Ir₄MgZnAl₂ (I4/mmm) was studied in LDA, where its calculated electronic band gap equals 0.00 eV.
CaLaSeS (P4mm) was studied in PBEsol, where its minimum optical phonon frequency ω_min at the Γ point (imaginary modes negative) equals 49.50 1/cm.
Within PBEsol, La₂Ir₅PtCd (Cm) (under 5 GPa pressure) is found to have an electronic density of states near the Fermi level (within about 0.2 eV) of 0.897 states/eV per atom.
Mg₂Sn₄Se₅Te (P3m1) was studied in PET-OMAD-S (machine-learned potential), where its enthalpy of formation equals -0.64 eV per atom.
KCrTeO6 (P312) (at 5 GPa) was studied in WC, where its magnetization M equals 0.11 μ_B/atom.
Within r2SCAN, HfPdRuGa (F-43m) is found to have an electronic density of states near the Fermi level (within about 0.2 eV) of 0.630 states/eV per atom, a ⟨v_F⟩ of 4.285 10⁵ m/s, a C11 of 173.1 GPa, a C12 of 201.7 GPa and a C44 of 78.92 GPa.
W₃Ir₂Ni (P4/mmm) was studied in r2SCAN, where its lattice parameter a equals 2.735 Å, its lattice constant c equals 11.49 Å, its density ρ equals 19.22 g/cm^3 and its average nearest-neighbour interatomic distance equals 2.691 Å.
Within PBEsol, Fe₄Ir (I4/m) (-2.4% isotropic strain within the (100) plane) is found to have a magnetization M of 1.98 μ_B/atom.
MnGaSi (Pnma) was studied in MACE-MPA-0 (machine-learned potential), where its enthalpy of formation equals -0.12 eV per atom.
Within vdW-DF-cx, Sn₂Si₅C (I-4) (+2.4% isotropic strain within the (001) plane) is found to have a strain energy of 9.352 meV/atom and an avg. in-plane stress (+ = tension) of 2.963 GPa.
C4H7BrClNS2 (Cc) (at 1 GPa) was studied in HSE06+D3, where its volume equals 12.4 Å³/atom.
Co₅Pd₃ (R3m) (under 2.5 GPa pressure) was studied in r²SCAN+rVV10, where its electronic density of states near the Fermi level (within about 0.2 eV) equals 0.828 states/eV per atom, its spin polarization P close to the Fermi level equals -66.05 % and its largest local spin magnetic moment μ_spin equals 2.151 μB.
BeZn₃Cd₆S₂Te₈ (P1) was studied in PBEsol, where its calculated electronic band gap equals 0.69 eV.
Within HSE06+D3(BJ), C46H54Si2 (P-1) (remark: doubtful: the cell isn't fully relaxed; without LO-TO splitting) is found to have a highest-frequency Γ mode without LO–TO splitting of 3250 1/cm.
Within LDA, BaGe3Te4 (Pm) (+1.5% biaxial strain in the (100) plane, other dimensions held) is found to have an effective mass of electrons of 0.32 m₀.
A-type diterbium trioxide (-1% isotropic strain within the (0001) plane) was studied in r2SCAN, where its magnetization M equals 2.40 μ_B/atom.